| formula | symmetry | system | method | remark | log₁₀(N_vac/N_host) for a trapped B fraction of 0.5 at T = 100 °C | log₁₀(N_vac/N_host) for a trapped B fraction of 0.5 at T = 400 °C | log₁₀(N_vac/N_host) for a trapped B fraction of 0.5 at T = 800 °C |
|---|---|---|---|---|---|---|---|
| ZrSi2 | Cmcm | B trapped at a vacancy of Si, the lowest of the inequivalent Si sites | r2SCAN+rVV10 on rescaled r2SCAN geometries | not checked against measurements | -42.3 | -23.7 | -15.1 |
| tantalum silicide (TaSi2) | P6222 | B trapped at a vacancy of Si | RPBE on rescaled r2SCAN geometries | not checked against measurements | -29.3 | -16.8 | -11.1 |
| NbAl3 | I4/mmm | B trapped at a vacancy of Al, the lowest of the inequivalent Al sites | r2SCAN+rVV10 on rescaled r2SCAN geometries | not checked against measurements | -32.7 | -18.8 | -12.5 |